{"compound": "ScTa2B6", "space_group": "P6/mmm", "method": "r2SCAN meta-GGA", "average atomic basin volume of scandium from Bader analysis [Å3]": 8.6, "average atomic basin volume of tantalum from Bader analysis [Å3]": 11.8, "average atomic basin volume of boron from Bader analysis [Å3]": 8.5}
{"compound": "BaAg2Bi2", "space_group": "I4/mmm", "method": "r²SCAN+rVV10", "average atomic basin volume of barium from Bader analysis [Å3]": 29.7, "average atomic basin volume of silver from Bader analysis [Å3]": 24.2, "average atomic basin volume of bismuth from Bader analysis [Å3]": 34.6}
{"compound": "CoP₂W", "space_group": "P6₃/mmc", "method": "r2SCAN meta-GGA", "average atomic basin volume of tungsten from Bader analysis [Å3]": 14.0, "average atomic basin volume of cobalt from Bader analysis [Å3]": 9.5, "average atomic basin volume of phosphorus from Bader analysis [Å3]": 14.4}
{"compound": "C17H12BrCl4NO2", "space_group": "P21", "method": "r²SCAN+rVV10", "average atomic basin volume of carbon from Bader analysis [Å3]": 9.3, "average atomic basin volume of hydrogen from Bader analysis [Å3]": 6.3, "average atomic basin volume of oxygen from Bader analysis [Å3]": 15.4, "average atomic basin volume of nitrogen from Bader analysis [Å3]": 15.9, "average atomic basin volume of bromine from Bader analysis [Å3]": 36.8, "average atomic basin volume of chlorine from Bader analysis [Å3]": 29.2}
{"compound": "Cr₂K₃ScSe₆", "space_group": "C2/m", "method": "r2SCAN meta-GGA", "average atomic basin volume of potassium from Bader analysis [Å3]": 20.9, "average atomic basin volume of scandium from Bader analysis [Å3]": 10.8, "average atomic basin volume of chromium from Bader analysis [Å3]": 11.2, "average atomic basin volume of selenium from Bader analysis [Å3]": 32.8}
{"compound": "Ag₉Ca₂La", "space_group": "R3̄m", "method": "r2SCAN meta-GGA", "average atomic basin volume of calcium from Bader analysis [Å3]": 15.1, "average atomic basin volume of lanthanum from Bader analysis [Å3]": 24.8, "average atomic basin volume of silver from Bader analysis [Å3]": 22.6}
{"compound": "Hf₂Ni₃", "space_group": "I4/mmm", "method": "r2SCAN meta-GGA", "average atomic basin volume of hafnium from Bader analysis [Å3]": 13.4, "average atomic basin volume of nickel from Bader analysis [Å3]": 15.5}
{"compound": "Ca₃MgO₄", "space_group": "P4/mmm", "method": "r2SCAN meta-GGA", "average atomic basin volume of calcium from Bader analysis [Å3]": 11.2, "average atomic basin volume of magnesium from Bader analysis [Å3]": 5.4, "average atomic basin volume of oxygen from Bader analysis [Å3]": 15.9}
{"compound": "C12H14N2O", "space_group": "P-1", "method": "r²SCAN+rVV10", "average atomic basin volume of carbon from Bader analysis [Å3]": 9.4, "average atomic basin volume of hydrogen from Bader analysis [Å3]": 6.2, "average atomic basin volume of oxygen from Bader analysis [Å3]": 17.9, "average atomic basin volume of nitrogen from Bader analysis [Å3]": 14.2}
{"compound": "C₅H₁₀Cl₃MoO₂", "space_group": "P1̄", "method": "r²SCAN+rVV10", "average atomic basin volume of molybdenum from Bader analysis [Å3]": 11.4, "average atomic basin volume of hydrogen from Bader analysis [Å3]": 6.6, "average atomic basin volume of carbon from Bader analysis [Å3]": 8.9, "average atomic basin volume of oxygen from Bader analysis [Å3]": 15.8, "average atomic basin volume of chlorine from Bader analysis [Å3]": 30.4}
{"compound": "YRh2Zn10", "space_group": "Fmmm", "method": "r2SCAN meta-GGA", "average atomic basin volume of yttrium from Bader analysis [Å3]": 15.8, "average atomic basin volume of rhodium from Bader analysis [Å3]": 17.9, "average atomic basin volume of zinc from Bader analysis [Å3]": 14.9}
{"compound": "Bi₄O₁₄Ta₃", "space_group": "C2/c", "method": "r2SCAN meta-GGA", "average atomic basin volume of bismuth from Bader analysis [Å3]": 17.3, "average atomic basin volume of tantalum from Bader analysis [Å3]": 9.1, "average atomic basin volume of oxygen from Bader analysis [Å3]": 14.1}